First-principles data

1. monoclinic (P21/c) ZrO2 with Ti on 25% of the cation sites, stress-free, one quasi-random Zr24Ti8O64 cell: GGA-PBEsol (remark: not checked against measurements) average high-frequency dielectric constant ε∞ 5.78
2. polar orthorhombic (Pca21) Hf0.5Zr0.5O2 with Si on 9.38% of the cation sites, stress-free, one quasi-random Zr15Hf14Si3O64 cell: r2SCAN+rVV10 (remark: not checked against measurements) average high-frequency dielectric constant ε∞ 4.76
3. tetragonal (P42/nmc) HfO2 with Cr on 18.8% of the cation sites and compensating vacancies on 4.69% of the O sites, stress-free, one quasi-random Hf26Cr6O61 cell: r2SCAN+rVV10 (remark: not checked against measurements; the tetragonal cell is distorted, and is tetragonal only on average) average high-frequency dielectric constant ε∞ 4.90
4. monoclinic (P21/c) HfO2 with Sc on 3.12% of the cation sites and Ta on 3.12% of the cation sites, stress-free, one quasi-random Hf30ScTaO64 cell: HSE (remark: not checked against measurements) average high-frequency dielectric constant ε∞ 4.29
5. O-deficient, Mn-doped monoclinic Hf₀.₅Zr₀.₅O₂ (P21/c), 6.25% of cation sites holding Mn and 3.12% of O sites empty for charge neutrality, cell and ions relaxed to zero stress, single Hf₁₅Zr₁₅Mn₂O₆₂ SQS cell: HSE (remark: not checked against measurements) average high-frequency dielectric constant ε∞ 4.32
6. Hf₀.₅Zr₀.₅O₂ with the monoclinic P21/c structure and dual cation substitution by Sc (12.5%) and Nb (12.5%), cell and ions relaxed to zero stress, single Hf₁₂Zr₁₂Sc₄Nb₄O₆₄ SQS cell: LDA (remark: not checked against measurements) average high-frequency dielectric constant ε∞ 5.37
7. P42/nmc-phase ZrO₂ whose cation sites are 6.25% Y and whose O sites are 1.56% vacant, the vacancies compensating the dopant, film constrained in plane to the (001) net of the polar phase, biaxially strained by 0%, own lowest-energy orientation, alloy modeled by one Zr₃₀Y₂O₆₃ SQS: LDA (remark: not checked against measurements) average high-frequency dielectric constant ε∞ 5.46
8. P21/c Hf₀.₅Zr₀.₅O₂ co-doped with 6.25% Nb on the cation sublattice and 3.12% N on the anion sublattice, cell and ions relaxed to zero stress, single Hf₁₅Zr₁₅Nb₂O₆₂N₂ SQS cell: r2SCAN+rVV10 (remark: not checked against measurements) average high-frequency dielectric constant ε∞ 4.93
9. dual cation-doped m-HfO₂ (P21/c) with Y on 3.12% and Gd on 3.12% of cation sites and charge-compensating vacancies on 1.56% of O sites, cell and ions relaxed to zero stress, single Hf₃₀YGdO₆₃ SQS cell: GGA-PBEsol (remark: not checked against measurements) average high-frequency dielectric constant ε∞ 4.89
10. 3.12 cat.% Si-doped tetragonal HfO₂ (P42/nmc) with 3.12% uncompensated O vacancies per O site, cell and ions relaxed to zero stress, single Hf₃₁SiO₆₂ SQS cell: LDA (remark: not checked against measurements; the cell is held, and may deform if free) average high-frequency dielectric constant ε∞ 5.57
11. tetragonal (P42/nmc) HfO₂ with uncompensated O vacancies on 3.12% of the O sites, in its most stable orientation for a coherent match to the (111) plane of the polar polymorph under 0% biaxial strain, Hf₃₂O₆₂ supercell: r2SCAN+rVV10 (remark: not checked against measurements) average high-frequency dielectric constant ε∞ 5.10
12. polar orthorhombic (Pca21) HfO2 with C on 6.25% of the cation sites, stress-free, one quasi-random Hf30C2O64 cell: HSE (remark: not checked against measurements) average high-frequency dielectric constant ε∞ 4.28
13. polar orthorhombic (Pca21) ZrO2 with Ti on 3.12% of the cation sites, stress-free, one quasi-random Zr31TiO64 cell: HSE (remark: not checked against measurements) average high-frequency dielectric constant ε∞ 4.72
14. tetragonal (P42/nmc) ZrO2 with N on 1.56% of the anion sites and F on 1.56% of the anion sites, unstrained Zr₃₂O₆₂NF supercell: HSE (remark: not checked against measurements) average high-frequency dielectric constant ε∞ 4.75
15. monoclinic P21/c Hf₀.₅Zr₀.₅O₂ doped with 3.12% Ce on the cation sites, cell and ions relaxed to zero stress, single Zr₁₆Hf₁₅CeO₆₄ SQS cell: r²SCAN (remark: not checked against measurements) average high-frequency dielectric constant ε∞ 4.77
16. Hf₀.₅Zr₀.₅O₂, tetragonal, S.G. P42/nmc, 9.38% of cation sites occupied by Ce, cell and ions relaxed to zero stress, single Zr₁₅Hf₁₄Ce₃O₆₄ SQS cell: GGA-PBEsol (remark: not checked against measurements) average high-frequency dielectric constant ε∞ 5.66
17. P42/nmc-phase Hf₀.₅Zr₀.₅O₂ whose cation sites are 3.12% Ba and whose O sites are 1.56% vacant, the vacancies compensating the dopant, film constrained in plane to the (001) net of the polar phase, biaxially strained by -2%, own lowest-energy orientation, alloy modeled by one Zr₁₆Hf₁₅BaO₆₃ SQS: GGA-PBEsol (remark: not checked against measurements; the tetragonal cell is distorted, and is tetragonal only on average) average high-frequency dielectric constant ε∞ 5.35
18. monoclinic (P21/c) Hf0.5Zr0.5O2 with Ce on 12.5% of the cation sites, stress-free, one quasi-random Hf14Zr14Ce4O64 cell: LDA (remark: not checked against measurements) average high-frequency dielectric constant ε∞ 5.43
19. (Ca, Mo)-codoped t-HfO₂ (P42/nmc) with dopants on 6.25% and 6.25% of cation sites, respectively, cell and ions relaxed to zero stress, single Hf₂₈Ca₂Mo₂O₆₄ SQS cell: GGA-PBEsol (remark: not checked against measurements; the tetragonal cell is distorted, and is tetragonal only on average; the cell is held, and may deform if free) average high-frequency dielectric constant ε∞ 5.26
20. dual cation-doped m-ZrO₂ (P21/c) with Y on 12.5% and Ge on 6.25% of cation sites and charge-compensating vacancies on 3.12% of O sites, cell and ions relaxed to zero stress, single Zr₂₆Y₄Ge₂O₆₂ SQS cell: r2SCAN+rVV10 (remark: not checked against measurements) average high-frequency dielectric constant ε∞ 4.64
21. O-deficient, Sc-doped monoclinic Hf₀.₅Zr₀.₅O₂ (P21/c), 12.5% of cation sites holding Sc and 3.12% of O sites empty for charge neutrality, cell and ions relaxed to zero stress, single Hf₁₄Zr₁₄Sc₄O₆₂ SQS cell: HSE (remark: not checked against measurements) average high-frequency dielectric constant ε∞ 4.29
22. monoclinic (P21/c) HfO2 with Fe on 18.8% of the cation sites and compensating vacancies on 4.69% of the O sites, stress-free, one quasi-random Hf26Fe6O61 cell: HSE (remark: not checked against measurements; an electronic state is unsure) average high-frequency dielectric constant ε∞ 4.35
23. O-deficient, Pb-doped monoclinic Hf₀.₅Zr₀.₅O₂ (P21/c), 9.38% of cation sites holding Pb and 4.69% of O sites empty for charge neutrality, cell and ions relaxed to zero stress, single Zr₁₅Hf₁₄Pb₃O₆₁ SQS cell: GGA-PBEsol (remark: not checked against measurements) average high-frequency dielectric constant ε∞ 5.29
24. Hf₀.₅Zr₀.₅O₂:(Sc,W) in the polar Pca2₁ phase, on 6.25% and 3.12% of cation sites respectively, cell and ions relaxed to zero stress, single Zr₁₅Hf₁₄Sc₂WO₆₄ SQS cell: HSE (remark: not checked against measurements) average high-frequency dielectric constant ε∞ 4.59